First-principles data

Task: estimate the DFT (PBEsol) result for GaIrCaSrO$_{6}$ (Cm, no. 8).
Answer: ΔE$_{f}$ -2.0 eV atom⁻¹

Q: What does HSE06 hybrid DFT give for Sn incorporated on the Si sublattice (site 5 of 5) in Si$_{5}$C$_{7}$ (Pm, no. 6) (1/20 substitution) (remark: doubtful: it includes the strain energy of another functional's geometry)?
A: The energy of substitution is 3.7 eV.

Q: What does r2SCAN meta-GGA give for a neutral Ta vacancy (site 2 of 7) in Ta13W3 (Amm2) (32-atom cell)?
A: The DOS within ~0.4 eV of E$_{F}$ is 1.042 states/eV per atom.

Q: What does HSE06 hybrid DFT give for a neutral S-on-Sb antisite in La3Sb2S (P-3m1) (24-atom cell, from the pure elements) (remark: doubtful: it includes the strain energy of another functional's geometry)?
A: The defect formation energy is -1.3 eV.

Task: estimate the r2SCAN+D3(BJ) result for a nanosheet of SnSSe (P2/m, no. 10) (number of layers: 2).
Answer: conduction band minimum below the vacuum level 5.2 eV

Q: What does HSE06 hybrid DFT give for a neutral O vacancy defect (site 1 of 3) in GaAgSe$_{2}$O$_{8}$ (C2/m, no. 12) (48-atom supercell)?
A: The calculated widest gap in the density of states around E$_{F}$ is 3.096 eV and the calculated gap between the highest occupied and lowest unoccupied levels is 3.096 eV.

Task: estimate the HSE06 hybrid DFT result for Ti incorporated on the vanadium sublattice in CoV$_{3}$Ta$_{2}$ (R-3m, no. 166) (1/12 substitution).
Answer: DOS within ~0.4 eV of E$_{F}$ 0.724 states/eV per atom

Q: What does r2SCAN meta-GGA give for Zn$_{3}$Pd$_{2}$PtZr$_{3}$ (P-62m, no. 189)?
A: The ΔE$_{f}$ is -0.7 eV atom⁻¹.

Q: What does PET-OMAD-S (machine-learned potential) give for Ga$_{3}$Cu$_{3}$Pd (P6$_{3}$/m, no. 176)?
A: The compression modulus is 117 GPa.

Q: What does r2SCAN meta-GGA give for Sc7SnO12 (P1) (middle pair) (remark: doubtful: the reference from which the result counts may be unsound)?
A: The pair interaction energy (negative = attractive) is -1.030 eV.

Task: estimate the r2SCAN+rVV10 result for Zn substituting for Li (4-fold site) in K2Li3I5 (C2/m) (1 in 9).
Answer: energy of substitution 3.3 eV

Q: What does r2SCAN+rVV10 give for Sb substituting for Sn in SrSnO3 (R-3c) (1 in 8)?
A: The energy of substitution is 1.8 eV.